Calculated properties

When GeCSi8 (P1) is calculated with PBE, the mixing enthalpy with respect to Cm GeSi4 and Cm CSi4 is 52.49 meV atom⁻¹.